Computed values

[optB88-vdW//rev-vdW-DF2] MoCl5 adsorbed on Si-terminated tetragonal MoSi2(112) precovered with 6.5 CH3 per nm², 1.24 nm² cell (remark: the layer has a lower arrangement that the search missed; may include a further rebuilding of the surface; a rough estimate, and no saddle; the path's top lies elsewhere): energy to press the molecule through the layer, relative to the gas = 0.25 eV